DFT results

compound  system  functional  remark  result
dimerized Ge(100)-(2×1) with one SH at the same end of every dimer in the row and one H at the opposite end  etch step (*Ge)2(*GeH)Ge(SH) + HBr(g) → (*Ge)2(*GeH)GeBr + H2S(g) (HBr replacing SH), the Ge whose 2.27 Å bond is severed, initially bonded to S (2.27 Å) and Ge (2.45, 2.46, 2.51 Å), simulation cell of 1.28 nm²  transition-state theory on HSE06-D3(BJ)//r2SCAN+rVV10  r2SCAN+rVV10 missed its lab check on barriers  log10(r/s⁻¹) for barrier crossing per vacant site from the gas at 1 Torr and 25 °C -3.1; log10(r/s⁻¹) for barrier crossing per vacant site from the gas at 1 Torr and 250 °C -0.9; log10(r/s⁻¹) for barrier crossing per vacant site from the gas at 1 Torr and 600 °C 0.4; decadic logarithm of the barrier-crossing rate constant in s⁻¹ from the adsorbed state at 25 °C 0.2; decadic logarithm of the barrier-crossing rate constant in s⁻¹ from the adsorbed state at 250 °C 5.4; decadic logarithm of the barrier-crossing rate constant in s⁻¹ from the adsorbed state at 600 °C 8.2
Si(111), with one F on each top Si atom  etch step ClF(g) → Cl (on the site's own Si) + F (on the site's own Si), with the surface's Si-Si (the named bond) and Si-F parted, and Si-F formed (the first reaction of ClF near the Si-Si back bond of (*Si)3SiF), 1.15 nm² cell  transition-state theory on HSE06-D3(BJ)//r2SCAN+rVV10 with a ωB97M-V cluster correction  r2SCAN+rVV10 missed its lab check on barriers; another bond may react more easily  log10(rate/s⁻¹) per free site, from the gas at 1 Torr and 25 °C -12.4; log10(rate/s⁻¹) per free site, from the gas at 1 Torr and 250 °C -5.7; log10(rate/s⁻¹) per free site, from the gas at 1 Torr and 600 °C -2.0
α-cristobalite SiO2(101) with a single-silanol surface concentration of 4.9 × 10¹⁴ cm⁻²  reaction O-TaCl2(OH)2* + H2O → O-TaCl(OH)3* + HCl (co-reactant's ligand exchange; following O-H* + TaCl5 → O-TaCl4* + HCl and then O-TaCl4* + H2O → O-TaCl3(OH)* + HCl and then O-TaCl3(OH)* + H2O → O-TaCl2(OH)2* + HCl; the grafted Ta is bonded to one O and one OH of the surface), cell area 1.63 nm²  transition-state theory on RPBE//r2SCAN+rVV10  r2SCAN+rVV10 missed its lab check on barriers; the products lie above the transition state; the saddle may be that of another motion  log10(r/s⁻¹) per free site from the gas at 1 Torr and 100 °C 0.9; log10(r/s⁻¹) per free site from the gas at 1 Torr and 200 °C 1.1; log10(r/s⁻¹) per free site from the gas at 1 Torr and 300 °C 1.3; log10(r/s⁻¹) per free site from the gas at 1 Torr and 400 °C 1.5; decadic logarithm of the unimolecular rate constant (s⁻¹) for reaction of the adsorbed complex at 100 °C 8.4; decadic logarithm of the unimolecular rate constant (s⁻¹) for reaction of the adsorbed complex at 200 °C 9.4